Calculated properties

the reaction Co(acac)2(g) + 8 O2(g) → Co(s) + 10 CO2(g) + 7 H2(g) (acac: acetylacetonate) was studied in rev-vdW-DF2 (remark: this method missed its lab check, putting depositions too far uphill), where its electronic energy of reaction equals -30.35 eV, its Gibbs free energy change at 200 °C for gaseous reactants and products each at 1 bar equals -36.04 eV, its Gibbs free energy change at 300 °C for gaseous reactants and products each at 1 bar equals -36.99 eV and its Gibbs free energy change at 400 °C for gaseous reactants and products each at 1 bar equals -37.95 eV.

Within HISS, interstitial O near the interface of Al2O3 on As-terminated In0.5Ga0.5As(001) (3.1 Å into the In0.5Ga0.5As from interface 1, the upper As-terminated (001) face of In0.5Ga0.5As against Al2O3, bonded to 1 As + 1 Ga at charge 0, bonded to 1 Al + 1 Ga at charge -2) (remark: one site in one model; its depth differs with its charge; the same calculation in HSE06 missed its lab check) is found to have an E(0/-2) − EV, with EV of In0.5Ga0.5As of 0.83 eV.

Si2Cl6(ads) → SiCl2SiCl3(ads) + Cl(ads) on MoSi2(112) (tetragonal, Si termination, I precoverage 4.8 nm⁻²) (simulation cell of 1.24 nm² in the surface plane) was studied in harmonic transition-state theory on RPBE//rev-vdW-DF2 (remark: the barrier may be too high, as the path starts above the reactants' lowest state; the surface itself rearranges; the layer rearranges into a higher form than its reference, and a lower one may exist; may be too fast, as any rise to the separated fragments isn't counted; the reactant is unbound in this method, so this means little), where its log10 of the rate constant of the forward reaction in s⁻¹ at 200 °C equals -27.0, its log10 of the rate constant of the forward reaction in s⁻¹ at 300 °C equals -20.3 and its log10 of the rate constant of the forward reaction in s⁻¹ at 400 °C equals -15.5.

Within DFT (r2SCAN), a Zn atom (bonded to 4 O; 2.42 Å from the defect) at an O vacancy holding two H (charge +2; as one H on metal and a hydroxyl; the missing O was bonded to 2 Ga and 1 Zn; nearest metals Ga at 1.9 Å, Ga at 2.2 Å, Zn at 2.6 Å, Ga at 3.0 Å and Ga at 3.6 Å) in amorphous indium gallium zinc oxide with an atomic ratio of In:Ga:Zn = 1:4:1 (remark: such values missed their lab check; a learned potential made the glass) is found to have a ⁶⁷Zn quadrupole coupling C_Q (eQV_zz/h) of 21.7 MHz and an EFG asymmetry parameter η of 0.23.

Within hybrid DFT (HSE06), C occupying one Si site near the interface between (1-100)-oriented 4H-SiC and its SiO2 overlayer (4H-SiC side of interface 2, 1.3 Å deep, C_3O_1 site) (remark: one site in one model; one charge is only metastable; this method missed its lab check; includes rebonding) is found to have a vertical transition level for charge +1 to 0 above the VBM of 4H-SiC of 1.43 eV, an E(q = 0, geometry of q = +1) − E(q = 0, relaxed geometry) of 1.71 eV and a ΔQ (+1/0) of 3.3 amu^½ Å.

The reaction Ge-Se + NH3 → Ge-NH2 + H-Se of one molecule with one Ge-Se bond in glassy GeSe (one typical 2.4 Å bond, attacked Ge coordination: 2 Se + 2 Ge, leaving Se coordination: 2 Ge, angle at leaving Se: 94°) was studied in rev-vdW-DF2 on r2SCAN+rVV10 geometries (remark: not checked against measurements; a learned potential made the glass; other bonds change too), where its energy of the pre-reaction complex relative to the gas-phase molecule and the bare glass equals 0.31 eV.

HfNF2* dissociation to HfF2* and N* on HfN(100) with mixed Hf/N termination was studied in harmonic transition-state theory on RPBE//rev-vdW-DF2 (remark: the saddle has no imaginary mode on a rigid slab; a much lower path may exist), where its log10 of the rate constant of the forward reaction in s⁻¹ at 200 °C equals -14.9, its log10 of the rate constant of the forward reaction in s⁻¹ at 300 °C equals -10.0, its log10 of the rate constant of the forward reaction in s⁻¹ at 400 °C equals -6.5 and its log10 of the reverse reaction rate per site in s⁻¹ at unit coverages and 300 °C equals 9.3.

The reaction SiH2I2(g) → SiH2I* + I* (dissociative adsorption; SiH2I goes to the Si rest atom and I to the Si adatom) at an adatom and the nearest rest atom (bare Si and bare Si) on clean Si(111)-(2×2) with adatoms (1.54 nm² slab cell) was studied in HSE06-D3(BJ)//r2SCAN+rVV10 (remark: not checked against measurements), where its adsorption energy before reaction (negative if bound) equals -0.92 eV and its ΔE_rxn from the separated reactants to the product equals -2.85 eV.

An Al-site vacancy adjacent to a substitutional Si impurity at the Al site (V(Al)–Si(Al)) in wurtzite AlN in No. 186 (charge 0, C1 symmetry, local vibrational mode: the only one, mainly a stretch of N-Si) was studied in DFT (r2SCAN), where its fractional contribution to the kinetic energy of the mode from one nitrogen atom located 1.69 Å from the defect silicon equals 0.69, its fractional contribution of the defect's silicon atom to the kinetic energy of the mode equals 0.22 and its angle between the c axis and the displacement of the defect Si atom equals 69 °.

Within PBE0-D3(BJ)//ωB97X-D3(BJ), gaseous Cr(CO)4(NCMe) (name: (acetonitrile)tetracarbonylchromium) (remark: not checked against measurements) is found to have a VDE of the rearranged anion of 2.02 eV.

Within rev-vdW-DF2, the band of the antisymmetric N-H stretch of weakly hydrogen-bonded NH2 bonded to Si (one mode per cell) at the reacting site after the step N-H* + Hf(NMe2)4 → N-Hf(NMe2)3* + HNMe2 on amorphous Si3N4 with 4.3 NH2/nm² and 4.3 NH/nm² (lateral cell size 1.2 nm²) (remark: one small patch, and a learned potential made the glass; the product may have lower forms) is found to have an average length of the stretching bonds of 1.023 Å.

Within transition-state theory on ωB97M-V//r2SCAN+rVV10, the ligand transfer F* + BBr3 → Br* + BFBr2, which hands Br to a top Zr atom (originally bonded to 5 F and 3 O) on fluorinated monoclinic ZrO2(-111), with 18.0 F per nm² (1.33 nm² cell) (remark: r2SCAN+rVV10 missed its lab check on barriers; a higher saddle may lie on the way; the starting site has a lower form; the surface is metastable, as it has a lower form) is found to have a log10 r (r in s⁻¹ per free site) from the gas phase at 1 Torr, 150 °C of 2.1, a log10 r (r in s⁻¹ per free site) from the gas phase at 1 Torr, 250 °C of 1.8, a log10 r (r in s⁻¹ per free site) from the gas phase at 1 Torr, 350 °C of 1.7, a common logarithm of the elementary-step rate constant in s⁻¹ at 150 °C, referenced to the adsorbed state of 7.9, a common logarithm of the elementary-step rate constant in s⁻¹ at 250 °C, referenced to the adsorbed state of 8.7 and a common logarithm of the elementary-step rate constant in s⁻¹ at 350 °C, referenced to the adsorbed state of 9.3.

Within rev-vdW-DF2, an ordered monolayer of the alkyne C20H38 (R-C≡CH → RCC* + ½ H2, R = octadecyl) on pristine Ta(110) (remark: this kind of calculation missed its lab check) is found to have a SAM packing density with the lowest energy per adsorbate (3.72 vs 4.35 vs 5.21) of 3.72 molecules/nm².

Within DFT (r2SCAN), Ni substituting for In at the In core of a 30° Shockley partial in cubic InP in No. 216 (Burgers vector 1/6⟨112⟩, line along ⟨110⟩, glide plane (111), core structure: glide set, with its core atoms paired along the line, one defect per 16.7 Å of line) (remark: this method missed its lab check in Si) is found to have a defect–dislocation binding energy (>0 attractive), Fermi level 65% up the band gap, core charge 0, bulk charge -1 of 0.76 eV and a binding energy to the dislocation in charge state 0 (positive = attractive) of 1.03 eV.

HfO2:Ce (Pca2₁, Ce on 6.25% of cation sites) (epitaxial constraint: polar phase (001), biaxial strain +1%, orientation of lowest energy for this phase, 1 SQS, Hf30Ce2O64) was studied in DFT (r2SCAN) (remark: not checked against measurements), where its energy relative to the polar orthorhombic Pca2_1 film equals -5.0 meV per formula unit.

Within optB88-vdW//rev-vdW-DF2, the reaction Ir(MeCp)(cod)* → Ir(cod)* + (MeCp)* on Ir(211) precovered with 7.7 O per nm² (1.82 nm² cell, cod: 1,5-cyclooctadiene) (remark: the same calculation in rev-vdW-DF2 missed its lab check on clean surfaces' barriers; it binds differently on the clean surface) is found to have a difference in gas-referenced transition-state energy between the covered and clean surfaces (covered − clean) of 1.77 eV.

gaseous BaMe (name: methylbarium) was studied in binary-encounter-Bethe (BEB) theory on G0W0 levels//ωB97X-D3(BJ) (remark: not checked against measurements; too low, as an outer core shell is left out), where its kiz (Maxwellian, Te = 2 eV) equals 7.4e-15 m³/s, its kiz (Maxwellian, Te = 3 eV) equals 2.2e-14 m³/s, its kiz (Maxwellian, Te = 5 eV) equals 6.2e-14 m³/s and its kiz (Maxwellian, Te = 10 eV) equals 1.6e-13 m³/s.

near-interface O vacancy in HfSiO4/Si(001) (within the amorphous HfSiO4 layer, 2.7 Å from its boundary with the upper (001) face of Si (interface 1), 2 Hf and 1 Si in the site's first coordination shell) was studied in DFT (r2SCAN) (remark: one site in one model; includes a wider rearrangement of the stack; not converged with the cell's size; a lower structure may be missing; the same calculation in HSE06 missed its lab check), where its Et − Ev (+2/0), Si equals 0.51 eV.

tetragonal (P42/nmc) ZrO2 co-doped with 6.25 at.% Zn and 6.25 at.% W (cation basis) (relaxed lattice parameters and positions (zero stress), one Zr28Zn2W2O64 SQS, no configurational averaging) was studied in r2SCAN+rVV10 (remark: not checked against measurements; the tetragonal cell is distorted, and is tetragonal only on average), where its mean high-frequency relative permittivity equals 5.12.

A Zn atom (bonded to 4 O; 2.15 Å from the defect) at an O vacancy (charge +2; the missing O was bonded to 2 In and 2 Zn; nearest metals Zn at 2.1 Å, In at 2.2 Å, In at 2.3 Å, Zn at 2.5 Å and Ga at 2.7 Å) in a-InGaZnO4 (cooling rate 3 K/ps) was studied in HSE06 on r2SCAN geometries (remark: such values missed their lab check; a learned potential made the glass; includes a lasting rearrangement of the glass), where its ⁶⁷Zn quadrupole coupling C_Q (eQV_zz/h) equals 20.0 MHz.

An O atom (neighbours In at 2.04 Å (which has 5 O), In at 2.16 Å (5 O), In at 2.17 Å (5 O)) in a-In-Zn-O (cation ratio In:Zn = 2:1) (quenched, defect-free, sample ID 7, 1 eV broadening applied, energy calibrant: measured ZnO peak) was studied in r2SCAN with half a core hole (remark: such values missed their lab check; a learned potential made the glass), where its X-ray absorption onset E_onset at the O K edge (0.25 Mb criterion) equals 531.08 eV, its normalized first moment of the O K-edge XAS spectrum over 528–548 eV equals 538.21 eV, its E_peak (O K-edge XAS, peak 1 of 3) equals 533.0 eV, its O K-edge absorption peak energy (2nd of 3 peaks) equals 537.4 eV and its E_peak (O K-edge absorption, peak 3 of 3) equals 544.2 eV.

Within hybrid DFT (HSE06), interstitial hydrogen near the SiO2/Si(110) heterointerface (site in a-SiO2 at 1.3 Å from interface no. 1, coordinated by 2 Si in the +1 state and by 1 Si in the -1 state) (remark: one site in one model; a metastable level; its rebonding leaves an atom further out short of a bond; its depth differs with its charge; this method missed its lab check; includes rebonding) is found to have an E − Ev of Si for the vertical 0 → +1 transition of -0.07 eV, an E(q = +1, geometry of q = 0) − E(q = +1, relaxed geometry) of 1.09 eV and a ΔQ (+1/0) of 8.1 amu^½ Å.

dissociation of adsorbed Si2H6 into 2 adsorbed SiH3 on the Si-terminated NbSi2(10-12) surface precovered with 6.5 Br per nm² (simulation cell of 1.53 nm² in the surface plane) was studied in optB88-vdW//rev-vdW-DF2 (remark: the same calculation in rev-vdW-DF2 missed its lab check on clean surfaces' barriers; the surface itself rearranges; the layer rearranges into a higher form than its reference, and a lower one may exist; only an estimate, as no saddle converged), where its reverse reaction barrier with respect to separately adsorbed products equals 1.76 eV and its energy of the activated complex relative to the reactant in the gas phase equals 1.38 eV.

the reaction Al(CH3CH(CH2)CH3)* → Al* + CH3CH(CH2)CH3* on Al-terminated D023-ZrAl3(110) was studied in rev-vdW-DF2 (remark: this method missed its lab check), where its reaction barrier measured from the adsorbed reactant equals 0.84 eV.